First-principles data

Crystal; Space group; Theory; Result
K2Pt(SeO3)2; C2/m; r2SCAN+rVV10; "mean Bader atomic volume of potassium 20.7 Å^3; mean Bader atomic volume of platinum 22.1 Å^3; mean Bader atomic volume of selenium 16.7 Å^3; mean Bader atomic volume of oxygen 15.4 Å^3"
La3Ru2Sn3; C2/m; DFT-r2SCAN; formation energy per atom -0.68 eV per atom
VMo2NiP4; P-3m1; DFT-r2SCAN; total magnetic moment per atom 0.00 μB/atom
NaLi2YBi2; P-3m1; DFT-r2SCAN; energy separation between the two highest valence bands 0.37 eV
Rb2Li3GaS4; Ibam; DFT-r2SCAN; "ΔE_hull 0.0 meV per atom; cohesive energy (E_coh) 3.52 eV per atom; density 2.91 g/cm³"
Ba3Te2Se; Immm; r2SCAN+rVV10; CBM effective mass 0.40 m₀
Cs2NaTlI4; P2/m; r2SCAN+rVV10; "mean Bader atomic volume of cesium 41.4 Å^3; mean Bader atomic volume of sodium 11.4 Å^3; mean Bader atomic volume of thallium 34.1 Å^3; mean Bader atomic volume of iodine 58.9 Å^3"
Sr2NiPt3Ga4; P-4m2; DFT-r2SCAN; "imaginary dielectric function ε_2 (interband only) at 3 eV 6.1; imaginary dielectric function ε_2 (interband only) at 5 eV 4.7"